First-principles data

According to DFT-r2SCAN, MnCoPt2 (space group P4/mmm) has a reflectance (450 nm) of 63 %, a reflectance (550 nm) of 62 %, a reflectance (633 nm) of 60 % and a reflectance (650 nm) of 60 %.

At the DFT-r2SCAN level, NbWIr2 (space group Pmmm) shows a reflectance (450 nm) of 58 %, a reflectance (550 nm) of 58 %, a reflectance (633 nm) of 54 % and a reflectance (650 nm) of 53 %.

At the DFT-r2SCAN level, Pd7SnGe2 (space group I4/mmm) shows a reflectance (450 nm) of 53 %, a reflectance (550 nm) of 60 %, a reflectance (633 nm) of 58 % and a reflectance (650 nm) of 59 %.

According to DFT-r2SCAN, Y2Rh2Si3 (space group Cmcm) has a reflectance (450 nm) of 45 %, a reflectance (550 nm) of 44 %, a reflectance (633 nm) of 53 % and a reflectance (650 nm) of 55 %.

According to DFT-r2SCAN, Sc3Ag2In (space group P4/mmm) has a reflectance (450 nm) of 40 %, a reflectance (550 nm) of 45 %, a reflectance (633 nm) of 50 % and a reflectance (650 nm) of 51 %.

According to DFT-r2SCAN, Y4Pt2Ga5 (space group P2/m) has a reflectance (450 nm) of 51 %, a reflectance (550 nm) of 54 %, a reflectance (633 nm) of 59 % and a reflectance (650 nm) of 60 %.

At the r²SCAN+rVV10 level, La2InSb (space group Cmcm) shows a reflectance (450 nm) of 41 %, a reflectance (550 nm) of 41 %, a reflectance (633 nm) of 42 % and a reflectance (650 nm) of 42 %.

At the DFT-r2SCAN level, Rh2TiAl (space group Fm-3m) shows a reflectance (450 nm) of 45 %, a reflectance (550 nm) of 44 %, a reflectance (633 nm) of 47 % and a reflectance (650 nm) of 47 %.

At the DFT-r2SCAN level, CaCuSn2 (space group Cmcm) shows a reflectance (450 nm) of 59 %, a reflectance (550 nm) of 52 %, a reflectance (633 nm) of 53 % and a reflectance (650 nm) of 54 %.

At the DFT-r2SCAN level, Zr4InGaC2 (space group P-6m2) shows a reflectance (450 nm) of 46 %, a reflectance (550 nm) of 49 %, a reflectance (633 nm) of 49 % and a reflectance (650 nm) of 49 %.

At the r²SCAN+rVV10 level, Ba2Au2BiAs (space group P-6m2) shows a reflectance (450 nm) of 41 %, a reflectance (550 nm) of 49 %, a reflectance (633 nm) of 48 % and a reflectance (650 nm) of 48 %.

According to DFT-r2SCAN, D022 NbGa3 has a reflectance (450 nm) of 56 %, a reflectance (550 nm) of 51 %, a reflectance (633 nm) of 53 % and a reflectance (650 nm) of 53 %.